First-principles data

Within ωB97M-V/SMD//B3LYP-D4, the aqueous cleavage of the Si-H bond of SiH(SiH3)2-H (a cluster model of silicon) by water (helped by NH3) (3 further explicit waters, etchant at 1 mol/L, associative path) (remark: this method missed its lab check) is found to have an electronic energy ΔE of the prereaction complex referenced to the free reactants of -22.5 kJ mol⁻¹, an electronic energy ΔE of transition state 1 (hydrogen transfer and Si–O bond formation) referenced to the free reactants of 15.7 kJ mol⁻¹, a relative electronic energy of the adduct intermediate (separated reactants set to zero) of 10.8 kJ mol⁻¹, a ΔE‡_elec (separated reactants → TS2, Si–H bond rupture with H transfer) of 48.0 kJ mol⁻¹ and a relative electronic energy of the product complex (separated reactants set to zero) of -52.6 kJ mol⁻¹.